When SiH2I adsorbed on Si-terminated tetragonal MoSi2(112) precovered with 2.4 (CH3)3CN per nm² (1.65 nm² cell) is calculated with r²SCAN+rVV10//rev-vdW-DF2 (remark: the same calculation in rev-vdW-DF2 missed its lab check on clean surfaces), the formation energy E_f with respect to gaseous SiH₄, HI and H₂ is -1.55 eV.

When a Si atom (in F3Si; bonded to 3 F, and to N of the surface) of reacted SiF4 (split into F3Si (on N and Si) and F (on Si)) on clean (0001) surface of β-Si₃N₄ (surface coverage 0.67 nm⁻²) is calculated with HSE06 ΔSCF on r²SCAN+rVV10 geometries (remark: not checked against measurements; the surface is metastable, as it has a lower form; other products may be lower), the Si 2p3/2 XPS peak shift in binding energy, referenced to Si with 4 bonded F neighbours in SiF₄ vapour is -1.52 eV.

We ran HSE on Hf-site Ta next to Hf-site Sr in m-hafnium oxide (charge 0, spin 1/2, about C1 symmetry, nucleus: Sr with 7 O at 2.32 to 2.47 Å, part of the defect, 2.37 Å from the atom with the most spin) (remark: the sign means little, as η is near 1) and found that its CQ(⁸⁷Sr) is 70.1 MHz and its EFG asymmetry parameter η is 0.92.

When the protonolysis reaction MoCl₂F₄(g) + HCl(g) → MoCl₃F₃(g) + HF(g) is calculated with CCSD(T)//ωB97X-D3(BJ) (remark: the same calculation in ωB97M-V missed its lab check on activation energies; its basis overbinds saddles with such heavy atoms, so the barrier is probably too low), the enthalpy of the singlet transition state relative to the separated reactants at 298 K is 84.6 kJ/mol.

We ran GGA-PBEsol on Re at the bcc W Σ5 (310)[001] symmetric tilt GB (solute coverage of one atom per 0.79 nm²) (remark: only its sign in r2SCAN was checked against measurements) and found that its solute-induced change in the work of separation per solute atom in the Rice-Wang model, lowest-energy site on either fracture surface (negative = embrittling) is 0.11 eV.

We ran r²SCAN on an O atom (bonded to 2 In and 2 Zn; 2.62 Å from the defect) at interstitial H (charge -1; as a hydroxyl; nearest metals Zn at 2.2 Å, In at 2.4 Å, Zn at 2.4 Å, Zn at 2.7 Å and Zn at 3.0 Å) in amorphous In-Ga-Zn-O (In:Ga:Zn = 1:1:2) (remark: not checked against measurements; a learned potential made the glass; it may ionize in a larger cell; metals trap two of the electrons, and in HSE06 such forms are almost never as stable as charge +1; without the cell's charged background, about 0.2 eV higher per unit of positive charge; with the core hole its sign may differ) and found that its O 1s binding energy shift in the initial-state approximation, relative to the O mean in the pristine film is -0.83 eV and its initial-state O 1s core-level binding energy shift relative to the same atom in the defect-free structure is -0.18 eV.

We ran r²SCAN on Hf at the Mo/SiO₂ coincidence phase boundary, (110) plane of Mo against the O-terminated (0001) plane of α-quartz SiO₂ (site of lowest segregation energy, one solute atom per 1.19 nm², near-coincidence match of 17:6 surface cells, in-plane rotation 4.7°, misfit accommodated by straining SiO₂ -0.9% and -4.3%) (remark: an idealized interface, with no sites tried inside the SiO2; the partner has distorted) and found that its closest Hf-O separation at the solute atom is 2.16 Å, its closest Hf-Mo separation at the solute atom is 2.78 Å, its closest Hf-Si separation at the solute atom is 2.86 Å, its net atomic charge of the Hf solute (Bader) is 1.70 e and its Voronoi cell volume of the Hf solute is 15.1 Å^3.

We ran r²SCAN-D4/SMD//B3LYP-D4 with no outer waters on the reaction of [Ge(OH)₆]²⁻ with C₂H₅NO₂ in water to give [Ge(C₂H₃NO₂)(OH)₄]²⁻ plus 2 H₂O (ligand, in any protonation state: acetohydroxamate) (remark: not checked against measurements, and ωB97M-V/SMD's mean absolute error on binding constants is 9.3 log units) and found that its common logarithm of the reaction equilibrium constant at 25 °C is 9.0.

We ran r²SCAN + one-dimensional multiphonon theory with HSE06 coupling on a C interstitial in baddeleyite (zirconia) (μ_tot(q = -3) = 1 μB, μ_tot(q = -4) = 0 μB, q = -3 in a metastable atomic configuration) (remark: one charge is never the lowest (negative U); the same atoms are lower as another defect; the host also self-traps holes; other routes probably dominate; such values missed their lab check badly, and real capture can be far faster) and found that its direct nonradiative multiphonon hole capture cross section at T = 300 K, initial charge state -4 is 9.5e-22 cm².

When the reaction Cu(hfac)(vtms)(g) + 2 Al(C2H5)3(g) → CuAl(s) + Al(C2H5)2(hfac)(g) + vtms(g) + 2 C2H4(g) + 2 C2H6(g) (hfac: hexafluoroacetylacetonate, vtms: vinyltrimethylsilane, SiC5H12) is calculated with optB88-vdW//rev-vdW-DF2 (remark: this method missed its lab check, putting depositions too far uphill), the reaction energy without zero-point or thermal corrections is -2.07 eV, the reaction free energy ΔG(T = 200 °C, pi = 1 bar for each gas) is -3.93 eV, the reaction free energy ΔG(T = 300 °C, pi = 1 bar for each gas) is -4.30 eV and the reaction free energy ΔG(T = 400 °C, pi = 1 bar for each gas) is -4.65 eV.

We ran r²SCAN+rVV10 on the band of the in-plane vibration of H bonded to three Mo (the lower in wavenumber of 2 such; one mode per cell) at the reacting site after the step H2O → OH* + H* (H2O dissociates at a bond to H) on bare Mo(110) (1.1 nm² cell) (remark: such values missed their lab check in r2SCAN+rVV10; the product may have lower forms) and found that its harmonic frequency is 735 cm-1 and its vibrational wavenumber in the harmonic approximation with hydrogen exchanged for deuterium is 522 cm-1.

We ran HSE06 (partly with r²SCAN force constants) + T-matrix on Mg-site Bi in rock salt magnesium oxide (q = +1) (remark: not checked against measurements; the defect's scattering is probably a little low; a charged defect's resonance can depend on the cell's size) and found that its lowest-lying phonon scattering resonance frequency, phase-shift derived, sharp or broad is 3.4 THz.

We ran r²SCAN on r²SCAN+rVV10 geometries on a Ta atom (in Cl4Ta; bonded to 4 Cl, and to O of the surface) of the adsorbed product of the step O-H* + TaCl5 → O-TaCl4* + HCl on hydroxylated hexagonal La₂O₃(0001) (10.0 OH/nm²) (surface coverage 0.83 nm⁻²) (remark: one of several forms of this termination; the surface is metastable, as it has a lower form; the product may have lower forms; a little less sure, as it converged slowly) and found that its Bader atomic charge q(Ta) in the core-hole final state, hole charge counted is 2.32 e and its number of electrons gained by the adsorbate on core-hole formation from Bader analysis, which overestimates the charge transfer is 0.43.

When a Si dangling bond back-bonded to two C and one O near the SiO₂/3C-SiC(001) interface (0.8 Å into the 3C-SiC from interface 2, Fermi level at the VBM of 3C-SiC, against H2 molecules) is calculated with HISS (remark: one site in one model; not checked against measurements), the defect formation energy from the H-passivated site, charge state +1 is -0.87 eV, the defect formation energy from the H-passivated site, charge state 0 is 1.23 eV and the defect formation energy from the H-passivated site, charge state -1 is 4.66 eV.

We ran r²SCAN-D4//ωB97X-D3(BJ) on the gas-phase ion-pair formation e⁻ + Fe(CO)3(py) → Fe(CO)2(py)⁻ + CO⁺ + e⁻ (py: pyridine) (remark: not checked against measurements; a ground state's spin is unsure) and found that its reaction threshold energy from thermochemistry at 0 K is 14.47 eV.

When Y_Hf point defect close to the interface of amorphous HfO₂ on amorphous InGaZn₄O₇ (within a-HfO₂, 0.7 Å beyond interface 1, first shell of 5 O) is calculated with r²SCAN (remark: one site in one model; a metastable level in HSE06; the same calculation in HSE06 missed its lab check), the 0/-1 CTL referenced to the VBM of amorphous InGaZn₄O₇ is 0.79 eV.

When interfacial P in the Rh(111)/bcc-Ta(110) coincidence-lattice supercell (solute on the most compressed Rh position, 1 solute per 0.75 nm² of interface area, 6:5 surface unit-cell matching, 19.5° relative rotation, Ta strains -0.4% and -2.4%) is calculated with r²SCAN (remark: not checked against measurements; an idealized interface, with no sites tried inside the Ta), the energy of the segregated solute minus that of the solute on a substitutional site in bulk Rh is -0.22 eV.

We ran r²SCAN on r²SCAN+rVV10 geometries on a surface Al atom (bonded to 3 N, and to N of the adsorbate; 0.1 Å above the adsorbate-free surface's top heavy atom) beside intact adsorbed SiH3(NMe2) on bare AlN (101̄0) substrate (surface coverage 1.08 nm⁻²) (remark: at best metastable, as a reacted form is lower) and found that its Bader charge on Al in the ground state is 2.39 e and its Bader atomic charge q(Al) in the core-hole final state, hole charge counted is 2.60 e.

We ran binary-encounter-Bethe (BEB) theory on G0W0 levels//ωB97X-D3(BJ) on gaseous SiH2(OEt) (name: ethoxodihydridosilicon) (remark: not checked against measurements) and found that its Maxwellian electron-impact ionization rate coefficient at Te = 2 eV is 3.5e-16 m³/s, its Maxwellian electron-impact ionization rate coefficient at Te = 3 eV is 2.5e-15 m³/s, its Maxwellian electron-impact ionization rate coefficient at Te = 5 eV is 1.6e-14 m³/s and its Maxwellian electron-impact ionization rate coefficient at Te = 10 eV is 8.1e-14 m³/s.

We ran G0W0@ωB97X-D3(BJ)//ωB97X-D3(BJ) on gaseous [InF3]2 (name: indium trifluoride dimer) (remark: not checked against measurements) and found that its binding energy of occupied level 14, counted from the highest, with levels of like energy grouped is 37.6 eV.

When Br₂ + Al(OH)₂(PH₂)(H₂O) → PH₂Br + AlBr(OH)₂(H₂O) (in water) (purely implicit solvation in pure water, undissociated molecules at 1 M) is calculated with ωB97M-V/SMD//B3LYP-D4 (remark: checked against only a few measurements), the Gibbs free energy of reaction at 25 °C is -247.2 kJ/mol and the electronic energy of reaction is -246.8 kJ/mol.

We ran r²SCAN with HSE06 band edges on W on La's site in rhombohedral LaAlO3 (R-3c) (with the pure elements as reservoirs) (remark: not checked against measurements) and found that its formation energy with the Fermi level at midgap is 8.12 eV and its favoured charge state with the Fermi energy at the middle of the band gap is 1 e.

We ran r²SCAN ΔSCF on r²SCAN+rVV10 geometries on a C atom (bonded to 3 H and C; one of 4 alike) of intact adsorbed Zr(NEtMe)4 on dried amorphous SiO2, with strained, exposed Si and 1.4 free OH per nm² (coverage 0.69 per nm²) (remark: not checked against measurements; one small patch, and a learned potential made the glass; the surface is metastable, as it has a lower form; at best metastable, as a reacted form is lower) and found that its C 1s core-level shift (CLS) relative to C bonded to 3 H and C in gas-phase Zr(NEtMe)4 is 0.08 eV, its initial-state part of the C 1s shift (relative to C bonded to 3 H and C in gaseous Zr(NEtMe)4) is 0.77 eV and its final-state (screening) part of the C 1s shift (relative to C bonded to 3 H and C in gaseous Zr(NEtMe)4) is -0.69 eV.

We ran RPBE//rev-vdW-DF2 on the reaction Si3H8* → SiH3SiH2* + SiH3* on Si-terminated PtSi(011) (axes b < a < c) precovered with 5.1 F per nm² (cell cross-section 1.58 nm^2) (remark: the barrier may be too high, as the path starts above the reactants' lowest state; the surface itself rearranges; the layer rearranges into a higher form than its reference, and a lower one may exist; the clean surface was searched harder than the layer) and found that its ΔΔE_TS (covered − clean, each vs. gas phase) is 2.90 eV.

When an O atom (neighbours Ga at 1.80 Å (which has 4 O), Ga at 1.85 Å (4 O), In at 2.39 Å (6 O)) in In-Ga-O in the amorphous phase (In:Ga at. ratio 1:2) (undefected host, quenched structure no. 6) is calculated with LAK ΔSCF on r²SCAN geometries (remark: not checked against measurements; a learned potential made the glass), the XPS chemical shift ΔEb of the O 1s level relative to its mean in the defect-free film is 0.15 eV.

When an interfacial N dangling bond backed by two Si and one Ga, with H added, in Si₃N₄ on the polar faces of Al₀.₂₅Ga₀.₇₅N (a-Si₃N₄, 1.3 Å from interface 1 on metal-polar Al₀.₂₅Ga₀.₇₅N(0001)) is calculated with r²SCAN (remark: one site in one model; a lower structure may be missing; a form with H as a separate proton is probably lower; not checked against measurements), the binding energy of H referenced to interstitial H (5.7 Å into the amorphous Si₃N₄), Fermi energy at the VBM of Al₀.₂₅Ga₀.₇₅N, positive = bound is 0.02 eV.

We ran rev-vdW-DF2 on SiH₃Cl* on Si-terminated NbSi₂(101̄2) precovered by CH₃O* at 7.8 nm⁻² (cell cross-section 1.53 nm^2) (remark: the surface itself rearranges; an adsorbed state may be short-lived; it may split as it lands) and found that its Si-H bond length of the adsorbed species is 1.49 Å and its Si-Cl bond length of the adsorbed species is 2.07 Å.

We ran DD-RSH-CAM + a hydrogenic model with r²SCAN's band mass on Cl on Se's site in rock-salt PbSe (Fm-3m) (remark: spin-orbit coupling matters here, and is left out; this method missed its lab check) and found that its charge-state transition level (+1/0) referenced to the VBM is 0.54 eV and its charge-state transition level (+1/0) under the CBM is 0.00 eV.

We ran binary-encounter-Bethe (BEB) theory on G0W0 levels//ωB97X-D3(BJ) on gaseous WOCl3 (name: trichlorooxotungsten) (remark: not checked against measurements) and found that its total electron-impact ionization cross section Q_ion(70 eV) is 15.8 Å², its total electron-impact ionization cross section Q_ion(100 eV) is 15.4 Å², its total electron-impact ionization cross section Q_ion(200 eV) is 12.2 Å², its total electron-impact ionization cross section Q_ion(500 eV) is 7.18 Å² and its total electron-impact ionization cross section Q_ion(1000 eV) is 4.35 Å².

When inward migration of fluorine at the aluminum-terminated θ-CuAl₂(001) surface (initial state: most stable subsurface site down to 2.15 Å, final state: most stable site 2.15–5 Å deep, moving atom: the most weakly adsorbed of 7 F per cell (9.6 nm⁻²), others remain adsorbed) is calculated with RPBE on rescaled rev-vdW-DF2 geometries (remark: not checked against measurements; the layer reconstructs the surface, and other reconstructions may be lower; a whole plane shifted sideways, so it may depend on the slab's size; metastable, as a structure with a displaced host atom lies lower; a lower minimum on the outer side makes the barrier from there higher; the saddle leads to a state with a displaced host atom), the overall activation barrier Ea (not ZPE-corrected) is 0.61 eV.

We ran HSE06 ΔSCF on r²SCAN+rVV10 geometries on a C atom (in C4H12InN2; bonded to 3 H and N; C-N 1.46 Å; one of 2 alike) of the adsorbed product of the step O-H* + In(NMe2)3 → O-In(NMe2)2* + HNMe2 on hydroxylated wurtzite ZnO(0001), with 5.6 bridging OH per nm² (coverage 0.92 per nm²) (remark: its lab check passed, but had no case like this; the slab has an unscreened polarization field; the slab's own field lowers the top's lines by roughly 0.2 eV against the substrate's; the product may have lower forms) and found that its binding energy Eb of the carbon 1s level with respect to the vacuum level of the surface without adsorbates (calibrated to one measured line) is 288.78 eV.

When the gas-phase abstraction SiCl(CH3)3 + CH3 → Si(CH3)3 + CH3Cl is calculated with transition-state theory with Eckart tunneling on PW6B95-D3(BJ)//ωB97X-D3(BJ), the log10(k∞/cm³ molecule⁻¹ s⁻¹) at 100 °C is -33.2, the log10(k∞/cm³ molecule⁻¹ s⁻¹) at 200 °C is -28.9, the log10(k∞/cm³ molecule⁻¹ s⁻¹) at 300 °C is -26.0 and the log10(k∞/cm³ molecule⁻¹ s⁻¹) at 400 °C is -24.0.